Computed values

r²SCAN+rVV10 run on cubic Ca3SnO (110) covered by orthorhombic Ba2ZnAs2 (010), lattice match 2 finished: work of separation = 0.758 J/m², shortest distance across = 2.84 Å, interface dipole = -0.276 eV
r²SCAN+rVV10 run on rock-salt HoN (100) covered by wurtz-stannite Cu2HgSiSe4 (110) finished: work of separation = 0.622 J/m², shortest distance across = 2.15 Å, interface dipole = 1.07 eV
r²SCAN+rVV10 run on anti-ThCr2Si2-type Gd2BiO2 (101) covered by orthorhombic Co2Si (001) finished: work of separation = 1.75 J/m², shortest distance across = 1.78 Å, contact potential = 1.11 eV
r²SCAN+rVV10 run on cubic GaP (110) covered by hexagonal NbN (10-10) (remark: this method failed a lab check: work of separation) finished: work of separation = 0.762 J/m²
r²SCAN+rVV10 run on cubic Fe (110) covered by body-centered tetragonal In (101), lattice match 2 finished: work of separation = 2.52 J/m², shortest distance across = 2.59 Å, contact potential = -0.995 eV
r²SCAN+rVV10 run on Fm-3m Pt(111) on Imm2 Cu2GeTe3(121), fit 2 finished: work of separation = 2.06 J/m², shortest distance across = 2.41 Å, contact potential = 1.51 eV
r²SCAN+rVV10 run on Pb(111) on TiO2-ended BaTiO3(001) (cubic perovskite structure) (remark: this method failed a lab check: a work of adhesion's change between two substrates) finished: work of separation = 0.630 J/m², work of adhesion (at most twice the metal's surface energy) = 0.626 J/m², contact angle = 69.8 degrees
r²SCAN+rVV10 run on P42/mnm V8N(100) on Fm-3m Cu(110), fit 3 finished: work of separation = 4.01 J/m², shortest distance across = 2.31 Å, contact potential = 0.467 eV
r²SCAN+rVV10 run on R3m InSe(0001) on P-4m2 CdZnTe2(100) [zincblende (110)] finished: work of separation = 0.172 J/m², shortest distance across = 3.60 Å, interface dipole = -0.00279 eV
r²SCAN+rVV10 run on cubic CaO (100) covered by tetragonal KAlF4 (001) finished: work of separation = 0.341 J/m², shortest distance across = 2.59 Å, interface dipole = -1.18 eV
r²SCAN+rVV10 run on Im-3m Na(110) on Cmc21 Si2N2O(010), fit 3 (remark: this method failed a lab check: work of separation) finished: work of separation = 1.51 J/m²
r²SCAN+rVV10 run on α-AlAsO4 (0001) covered by TaN (10-10) (P-62m) (remark: this method failed a lab check: work of separation) finished: work of separation = 3.52 J/m²
r²SCAN+rVV10 run on cubic SrPd2 (110) covered by cubic ZrRu (110) finished: work of separation = 2.92 J/m², shortest distance across = 2.56 Å, contact potential = 0.505 eV
r²SCAN+rVV10 run on orthorhombic NiSi (001) covered by hexagonal Nb2GaC (0001) finished: work of separation = 4.24 J/m², shortest distance across = 2.48 Å, contact potential = 0.173 eV
r²SCAN+rVV10 run on monoclinic ScAl3N4 (010) [wurtzite (11-20)] covered by ε-GaSe (0001) finished: work of separation = 0.341 J/m², shortest distance across = 2.99 Å, interface dipole = 0.0378 eV
r²SCAN+rVV10 run on bilayer LaSe3 (remark: this method failed a lab check: work of separation) finished: work of separation = 0.346 J/m²
r²SCAN+rVV10 run on orthorhombic FeAl3Si2 (110) covered by bcc Li (110) finished: work of separation = 1.86 J/m², shortest distance across = 2.41 Å, contact potential = -1.24 eV
r²SCAN+rVV10 run on L21 Co2MnAl (110) covered by bcc W (110) finished: work of separation = 5.43 J/m², shortest distance across = 2.45 Å, contact potential = -0.0335 eV
r²SCAN+rVV10 run on R-3m Ge4As2Te7(0001) on Ibam Ba2ZnAs2(110) finished: work of separation = 0.510 J/m², shortest distance across = 2.60 Å, interface dipole = 1.91 eV
r²SCAN+rVV10 run on hexagonal Al5C3N (0001) covered by rock-salt MgO (100) finished: work of separation = 1.01 J/m², shortest distance across = 2.02 Å, interface dipole = -1.16 eV
r²SCAN+rVV10 run on Fm-3m Al(111) on Imm2 Cu2GeTe3(101) finished: work of separation = 1.31 J/m², shortest distance across = 2.50 Å, contact potential = -0.567 eV
r²SCAN+rVV10 run on cubic CsPbF3 (100) covered by cubic Nb3Sn (100) (remark: this method failed a lab check: work of separation) finished: work of separation = 1.30 J/m²
r²SCAN+rVV10 run on hexagonal WSe2 (0001) covered by orthorhombic PdF4 (110) finished: work of separation = 0.555 J/m², shortest distance across = 2.70 Å, interface dipole = 3.56 eV
r²SCAN+rVV10 run on hexagonal MoSe2 (0001) covered by tetragonal CdZnTe2 (100) [zincblende (110)] finished: work of separation = 0.219 J/m², shortest distance across = 3.48 Å, interface dipole = -0.0281 eV